| formula | case | functional | remark | transition-state energy relative to an intermediate [eV] | TS energy vs. separated reactants [eV] | backward barrier from an intermediate [eV] |
|---|---|---|---|---|---|---|
| clean β2(2×4)-reconstructed InAs(001) | reaction AsH3(g) → AsH2* + H* (dissociative adsorption) at the two atoms of one dimer (bare As and bare As), topmost dimer, cell area 2.96 nm² | r2SCAN+rVV10 | this method missed its lab check on barriers; the saddle may be that of another motion | 1.44 | 0.63 | 1.45 |